Calculated properties

Formula & Space group & System & Theory & Remark & Result \\
\hline
orthorhombic MoZrSi₄C₆ & Pmm2, No. 25 & neutral antisite C on the Si sublattice (site 3 of 4), 48-atom cell, μi = μi(pure element) & DFT (r2SCAN) & - & defect formation energy 4.48 eV \\
Ca2Mg4Zn & - & (0001) film, about 15 Å thick (on the ordered crystal's own axes), with Li for the outermost Mg & MS0 & - & density of states within about 0.2 eV of the Fermi level 0.572 states/eV per atom \\
orthorhombic Cu₃Au₅ & Cmmm, No. 65 & - & DFT (r2SCAN) & - & density of states within about 0.4 eV of the Fermi level 0.275 states/eV per atom \\
Zr2Ti6Si7Ge & Cm & neutral Ti vacancy (site 4 of 5), 32-atom cell & HSEsol & - & density of states within about 0.4 eV of the Fermi level 0.329 states/eV per atom \\
tetragonal BiInPd₂Ti₂ (1 1 0) surface & I-42d, No. 122 & t_film = 6.6 Å & MS1 & - & calculated band gap 0.00 eV \\
monoclinic WMo₂ReB₈ & Pm, No. 6 & - & DFT-PBEsol & - & volume 9.0 Å³ per atom \\
NiTi2O5 & Cmcm & (001) surface, 4.9 Å film & DFT-PBEsol & - & surface energy 1.45 J/m² \\
orthorhombic Pd₃MgO₆ & Cmmm, No. 65 & Cu on the Pd site (6-fold site), on 1 of 12 sublattice sites & DFT-PBEsol & - & substitution energy 0.92 eV \\
TaW3Mo3N7 & Cm & neutral W vacancy (site 2 of 3), 42-atom cell & hybrid DFT (HSE06) & - & density of states within about 0.4 eV of the Fermi level 0.347 states/eV per atom \\
Y6SbTe3S2 & C2/m & neutral Te vacancy (site 1 of 2), 36-atom cell & DFT (r2SCAN) & - & density of states within about 0.4 eV of the Fermi level 0.437 states/eV per atom \\
monoclinic Sn₂Au₂PdSb₂ (1 1 0) surface & C2/m, No. 12 & t_film = 11.8 Å & DFT (r2SCAN) & - & mean distance to the nearest neighbour 2.710 Å; distance between the film's outermost nuclei 10.66 Å; shortest distance between two atoms 2.685 Å \\
Ni4Au3Al & Fmmm & - & PET-OMat-S (machine-learned potential) & - & volume 13.7 Å³ per atom \\
rhombohedral AlIn₆P₆As & R3m, No. 160 & - & hybrid DFT (HSE06) & - & calculated widest gap near the Fermi level 1.234 eV; calculated gap between filled and empty levels 1.234 eV \\
hexagonal HfBaAs₂ (11-20) surface & P6₃/mmc, No. 194 & t_film = 4.0 Å & hybrid DFT (HSE06) & - & ionization potential 4.25 eV \\
monoclinic Al₂Mo₃NiB₄ & Cm, No. 8 & - & DFT (r2SCAN) & - & density of states within about 0.4 eV of the Fermi level 0.485 states/eV per atom; energy of mixing from Ni2AlB2 and Mo2AlB2 in the Cmmm structure 76.20 meV/atom \\
tetragonal Ag₂LaSi₂ (1 0 0) surface & I4/mmm, No. 139 & t_film = 6.4 Å & HSEsol & doubtful: it includes the strain energy of another functional's geometry & surface energy 1.51 J/m² \\
rhombohedral Y₃NO₃ & R-3m, No. 166 & P on the N site, on 1 of 4 sublattice sites & DD-r2SCANH & - & calculated widest gap near the Fermi level 3.281 eV; calculated gap between filled and empty levels 3.281 eV \\
SnPd₂Ti & - & (100) slab, ~8 Å thick ({110} of the parent tetragonal lattice), outermost Pd replaced by Ni & hybrid DFT (HSE06) & - & calculated band gap 0.00 eV \\
orthorhombic NbSc₂LiN₄ & Fmm2, No. 42 & - & r2SCAN+D3(BJ) & - & hole mass (harmonic mean over directions) 0.916 m_e \\
TaRuCoZn & F-43m & - & DFT (r2SCAN) & - & volume 13.6 Å³ per atom \\
hexagonal Co₁₂Mo₂WTi & P-6m2, No. 187 & - & HISS & - & density of states within about 0.4 eV of the Fermi level 0.343 states/eV per atom \\
tetragonal ZnFe₈ & I4/mmm, No. 139 & - & DFT (r2SCAN) & - & net moment 2.34 μB per atom \\
triclinic WTa₃S₆Te₂ & P1, No. 1 & neutral missing S atom (site 5 of 6), simulation box of 24 atoms & rev-vdW-DF2 & - & density of states within about 0.4 eV of the Fermi level 0.545 states/eV per atom \\
MoWSSe₃ & - & neutral missing Se atom (site 2 of 3) in a sheet, 36-atom cell, μi = μi(pure element) & DFT (LDA) & doubtful: it includes the strain energy of another functional's geometry & defect formation energy 2.96 eV \\
trigonal Cu₂GeSe₃ & P31m, No. 157 & neutral missing Ge atom, simulation box of 36 atoms & DFT (r2SCAN) & - & mean outward shift of the defect site's first shell of neighbours -0.118 Å; largest shift of a host atom 0.157 Å \\
triclinic Al₂AgCuS₂Te₂ & P1, No. 1 & - & vdW-DF-cx & doubtful: it includes the strain energy of another functional's geometry & energy of mixing from CuAlSTe and AgAlSTe in the Cc structure 7.073 meV/atom \\
orthorhombic CaO₂ & Pna2₁, No. 33 & - & DFT (r2SCAN) & - & volume 12.5 Å³ per atom \\
Lu2BiO2 & I4/mmm & - & MACE-MPA-0 (machine-learned potential) & - & lowest optical phonon at the zone centre (negative if imaginary) 13.06 cm⁻¹ \\
tetragonal Ag₄Y₃Ca & P4/mmm, No. 123 & neutral antisite Ag on the Y sublattice (site 2 of 3), simulation box of 32 atoms & r2SCAN+rVV10 & - & density of states within about 0.4 eV of the Fermi level 0.651 states/eV per atom \\
trigonal Sc₂C (11-20) surface & P-3m1, No. 164 & t_film = 6.6 Å & MACE-MPA-0 (machine-learned potential) & - & surface energy 1.44 J/m² \\
monoclinic CuScMg₂ & C2/m, No. 12 & - & HSE12s & - & density of states within about 0.4 eV of the Fermi level 0.561 states/eV per atom \\
BaCaF2 & R-3m & (10-10) surface, 7.5 Å film & DFT (r2SCAN) & - & work function 2.46 eV \\